Computed values

1. orthorhombic NaTlS₃ (Cmc2₁, No. 36): r²SCAN+rVV10 magnetic moment 0.00 μB/atom